Calculated properties

| compound | functional | remark | thermodynamic threshold (T = 0 K) [eV] |
|---|---|---|---|
| NH$_{2}$⁻ + P DEA channel of gaseous P(NH$_{2}$) | CCSD(T)//ωB97X-D3(BJ) | not checked against measurements; a ground state's spin is unsure | 2.27 |